DFT results

La2Ir2O7 (Fd-3m), neutral O vacancy, site 48f at 0.42 0.12 0.12, O-rich / DFT (r2SCAN) / defect formation enthalpy ΔHf: 4.07 eV
SnTe (Pnma), neutral Te vacancy, Te-rich / r2SCAN+rVV10 / defect formation enthalpy ΔHf: 2.01 eV
LaNiSn (Pnma), neutral Sn vacancy, Sn-rich / DFT (r2SCAN) / defect formation enthalpy ΔHf: 2.43 eV
Rb3MgH5 (I4/mcm), neutral hydrogen-site vacancy, 4c position, (x, y, z) = (0, 0, 0), hydrogen-rich environment / DFT (r2SCAN) / defect formation enthalpy ΔHf: 1.05 eV
LaB2C2 (P4/mbm), neutral carbon-site vacancy, C-rich conditions / DFT (r2SCAN) / defect formation enthalpy ΔHf: 2.95 eV
BaZn2Sn2 (P4/nmm), neutral tin-site vacancy, Wyckoff position 2b (0.75, 0.25, 0.5), in the Sn-rich limit / DFT (r2SCAN) / defect formation enthalpy ΔHf: 0.85 eV
C14 YMg2 (P6_3/mmc), neutral magnesium-site vacancy, 6h site at (0.83, 0.66, 0.25), Mg-rich conditions / DFT (r2SCAN) / defect formation enthalpy ΔHf: 1.50 eV
Bi2Se (P-3m1), neutral selenium-site vacancy, 2c position, (x, y, z) = (0, 0, 0.36), selenium-rich environment / r2SCAN+rVV10 / defect formation enthalpy ΔHf: 0.80 eV